First-principles data

compound & space group & system & functional & relative energy vs. the R3 ordering with 100% heteroatomic pairs [meV/atom] \\
\hline
SnZnGe2O6 & R3 & R3 order with 58% unlike pairs & PBEsol & 1.748 \\